Calculated properties

- InGa₃PSb₃ [R3m]: PET-OMAD-S (machine-learned potential) elastic stiffness coefficient c44 23.44 GPa, ν_VRH 0.290, Vickers hardness (empirical model) 3.855 GPa, longitudinal sound velocity vl (polycrystalline) 3.995 km/s, shear sound speed (polycrystalline) 2.171 km/s, θD from the mean sound velocity 238.6 K
- CoAuCu [P3m1]: EAM (force field) elastic stiffness coefficient c44 36.88 GPa, max. Γ phonon freq. (computed cell) 241.7 cm-1
- RbAu₄Tl₆ [P-6m2]: PET-OMat-S (machine-learned potential) elastic stiffness coefficient c44 8.04 GPa, ν_VRH 0.412, longitudinal sound velocity vl (polycrystalline) 1.926 km/s, shear sound speed (polycrystalline) 0.746 km/s, θD from the mean sound velocity 82.99 K
- β′-AgMg: GGA-PBEsol elastic stiffness coefficient c44 63.20 GPa, ν_VRH 0.292, longitudinal sound velocity vl (polycrystalline) 4.482 km/s, shear sound speed (polycrystalline) 2.431 km/s, θD from the mean sound velocity 309.5 K; vs experiment: C44 = 48 GPa (B2, single crystal, 298 K)
- Zr₃Co₃Ge₂Si [P-62m]: PET-OMat-S (machine-learned potential) elastic stiffness coefficient c44 110.9 GPa, ν_VRH 0.291, longitudinal sound velocity vl (polycrystalline) 5.858 km/s, shear sound speed (polycrystalline) 3.179 km/s, θD from the mean sound velocity 425.4 K
- TiNbCSi [R3m]: SevenNet-l3i5 (machine-learned potential) elastic stiffness coefficient c44 79.31 GPa
- Mg6LuHf [P-6m2]: PET-OMAD-S (machine-learned potential) elastic stiffness coefficient c44 24.78 GPa
- Sc [Im-3m]: r²SCAN elastic stiffness coefficient c44 25.99 GPa, ν_VRH 0.377; vs experiment: Sc (α, P63/mmc): Poisson's ratio = 0.279
- Ge₃P₄ [P6₃/m]: GGA-PBE elastic stiffness coefficient c44 15.52 GPa, ν_VRH 0.337, longitudinal sound velocity vl (polycrystalline) 4.652 km/s, shear sound speed (polycrystalline) 2.305 km/s, θD from the mean sound velocity 266.4 K
- Sc₃TiO₆ [P-62m]: SevenNet-l3i5 (machine-learned potential) elastic stiffness coefficient c44 28.99 GPa, ν_VRH 0.356, longitudinal sound velocity vl (polycrystalline) 6.959 km/s, shear sound speed (polycrystalline) 3.287 km/s, θD from the mean sound velocity 453.3 K
- La₂ScAlO₆ [R-3]: SevenNet-l3i5 (machine-learned potential) elastic stiffness coefficient c44 64.10 GPa, ν_VRH 0.305, longitudinal sound velocity vl (polycrystalline) 6.662 km/s, shear sound speed (polycrystalline) 3.528 km/s, θD from the mean sound velocity 508.1 K
- ZrSSe [P-3m1]: rev-vdW-DF2 elastic stiffness coefficient c44 11.66 GPa, ν_VRH 0.217